Simulation summary

Compound; Space group; Method; Result
TiV2W; F-43m; r2SCAN; "interband ε2 (0.5 eV) 75; interband ε2 (0.75 eV) 61; interband ε2 (1 eV) 61; interband ε2 (1.25 eV) 37; interband ε2 (1.5 eV) 23; interband ε2 (2 eV) 23"
Sc4Ir3Zn; I4/mmm; r2SCAN; "interband ε2 (3 eV) 8.9; interband ε2 (5 eV) 16"
Pd5AuTe; P4/mmm; r2SCAN; "interband ε2 (3 eV) 11; interband ε2 (5 eV) 4.1"
MgRuSn; P4/nmm; r2SCAN; "interband ε2 (3 eV) 11; interband ε2 (5 eV) 8.5"
Sr2MgPt3Al4; P-4m2; r2SCAN; "interband ε2 (0.5 eV) 67; interband ε2 (0.75 eV) 40; interband ε2 (1 eV) 37; interband ε2 (1.25 eV) 29; interband ε2 (1.5 eV) 18; interband ε2 (2 eV) 12"
Ca3Pd4Si4; I-43m; r2SCAN; "interband ε2 (3 eV) 9.3; interband ε2 (5 eV) 6.0"
Ru3Ga2Al; Cmmm; r2SCAN; "interband ε2 (3 eV) 11; interband ε2 (5 eV) 5.5"
Ba2Ni4InSn; P-3m1; r2SCAN; "interband ε2 (3 eV) 6.0; interband ε2 (5 eV) 4.3"
Ca2Cu3Zn4Al; P-4m2; r2SCAN; "interband ε2 (0.5 eV) 97; interband ε2 (0.75 eV) 52; interband ε2 (1 eV) 35; interband ε2 (1.25 eV) 30; interband ε2 (1.5 eV) 19; interband ε2 (2 eV) 10"
Sc2Ni2In; Cmmm; r2SCAN; "interband ε2 (0.5 eV) 56; interband ε2 (0.75 eV) 38; interband ε2 (1 eV) 29; interband ε2 (1.25 eV) 24; interband ε2 (1.5 eV) 23; interband ε2 (2 eV) 14"
La2Ir4Ga3Sb; P-4m2; r2SCAN; "interband ε2 (3 eV) 14; interband ε2 (5 eV) 7.6"
Hf2CuSi4; Cmcm; r2SCAN; "interband ε2 (3 eV) 18; interband ε2 (5 eV) 14"
Y6Pd5Ga; Cmmm; r2SCAN; "interband ε2 (0.5 eV) 67; interband ε2 (0.75 eV) 37; interband ε2 (1 eV) 22; interband ε2 (1.25 eV) 13; interband ε2 (1.5 eV) 10; interband ε2 (2 eV) 7.5"
La2Ru3Ir; R-3m; r2SCAN; "interband ε2 (3 eV) 17; interband ε2 (5 eV) 9.9"
Nb7Ru6B8; P6/m; r2SCAN; "interband ε2 (0.5 eV) 48; interband ε2 (0.75 eV) 49; interband ε2 (1 eV) 39; interband ε2 (1.25 eV) 35; interband ε2 (1.5 eV) 38; interband ε2 (2 eV) 35"
Ba3Al5; P6_3/mmc; r2SCAN; "interband ε2 (3 eV) 15; interband ε2 (5 eV) 4.0"
NbNiRh2; P4/mmm; r2SCAN; "interband ε2 (3 eV) 36; interband ε2 (5 eV) 7.8"
Ti6PdAs2; P-62m; r2SCAN; "interband ε2 (3 eV) 16; interband ε2 (5 eV) 7.9"
SrMgCu; C2/m; r2SCAN; "interband ε2 (0.5 eV) 84; interband ε2 (0.75 eV) 50; interband ε2 (1 eV) 27; interband ε2 (1.25 eV) 18; interband ε2 (1.5 eV) 12; interband ε2 (2 eV) 8.4"
Hf2CP; R-3m; r2SCAN; "interband ε2 (3 eV) 12; interband ε2 (5 eV) 11"
La6CoRhIr2; R3; r2SCAN; "interband ε2 (0.5 eV) 48; interband ε2 (0.75 eV) 34; interband ε2 (1 eV) 32; interband ε2 (1.25 eV) 27; interband ε2 (1.5 eV) 24; interband ε2 (2 eV) 17"
Ti5RuIr4; P4/mmm; r2SCAN; "interband ε2 (3 eV) 26; interband ε2 (5 eV) 14"
LiPdPtGa; I-4m2; r2SCAN; "interband ε2 (0.5 eV) 21; interband ε2 (0.75 eV) 34; interband ε2 (1 eV) 24; interband ε2 (1.25 eV) 19; interband ε2 (1.5 eV) 17; interband ε2 (2 eV) 14"
MoZnAl2; I4/mmm; r2SCAN; "interband ε2 (0.5 eV) 3.1; interband ε2 (0.75 eV) 4.8; interband ε2 (1 eV) 7.8; interband ε2 (1.25 eV) 8.5; interband ε2 (1.5 eV) 8.8; interband ε2 (2 eV) 12"
Eu2Cu6P5; I4/mmm; r2SCAN; "interband ε2 (0.5 eV) 33; interband ε2 (0.75 eV) 25; interband ε2 (1 eV) 20; interband ε2 (1.25 eV) 16; interband ε2 (1.5 eV) 12; interband ε2 (2 eV) 12"
LaSi3; Cmcm; r2SCAN; "interband ε2 (0.5 eV) 59; interband ε2 (0.75 eV) 37; interband ε2 (1 eV) 34; interband ε2 (1.25 eV) 25; interband ε2 (1.5 eV) 21; interband ε2 (2 eV) 16"
Mg3Ag13; P4mm; r2SCAN; "interband ε2 (0.5 eV) 151; interband ε2 (0.75 eV) 40; interband ε2 (1 eV) 13; interband ε2 (1.25 eV) 6.0; interband ε2 (1.5 eV) 3.2; interband ε2 (2 eV) 1.3"
Rb2KZnF6; I4/m; r2SCAN; "interband ε2 (3 eV) 1.6; interband ε2 (5 eV) 0.00"
Sc4Ir2CuZn; R-3m; r2SCAN; "interband ε2 (0.5 eV) 37; interband ε2 (0.75 eV) 48; interband ε2 (1 eV) 28; interband ε2 (1.25 eV) 16; interband ε2 (1.5 eV) 11; interband ε2 (2 eV) 9.3"
manganese disulphide (MnS2); Fd-3m; r2SCAN; "interband ε2 (0.5 eV) 1.5; interband ε2 (0.75 eV) 1.6; interband ε2 (1 eV) 4.7; interband ε2 (1.25 eV) 10; interband ε2 (1.5 eV) 20; interband ε2 (2 eV) 16"
RuAuAl2; Cmmm; r2SCAN; "interband ε2 (3 eV) 11; interband ε2 (5 eV) 11"
V4ZnAl; P4/mmm; r2SCAN; "interband ε2 (0.5 eV) 38; interband ε2 (0.75 eV) 40; interband ε2 (1 eV) 37; interband ε2 (1.25 eV) 30; interband ε2 (1.5 eV) 30; interband ε2 (2 eV) 27"